1. HfTi2C (Cmmm, No. 65): DFT-PBEsol density of states within about 0.2 eV of the Fermi energy 0.798 states/eV per atom, ⟨v_F⟩ 2.836 10⁵ m/s